First-principles data

At the LC-ωPBE-D3(BJ)/SMD//B3LYP-D4 with no outer waters level, the solution-phase equilibrium C₅H₇O₂⁻ + [Zn(H₂O)₆]²⁺ ⇌ [Zn(C₅H₇O₂)(H₂O)₄]⁺ + 2 H₂O (solvent: water) (ligand, in any protonation state: acetylacetonate) (remark: the same calculation in ωB97M-V/SMD missed its lab check; the method's mean absolute error on like measurements is 8.8 log units) shows a log10 of the complex formation constant at 25 °C of 14.6. At the LC-ωPBE-D3(BJ)/SMD//B3LYP-D4 with no outer waters level, the aqueous equilibrium [La(H2O)9]³⁺ + H2PO4⁻ ⇌ [La(H2PO4)(H2O)8]²⁺ + H2O (ligand, in any protonation state: phosphate) (remark: the same calculation in ωB97M-V/SMD missed its lab check; the method's mean absolute error on like measurements is 8.8 log units) shows a log10 of the complex formation constant at 25 °C of 4.1.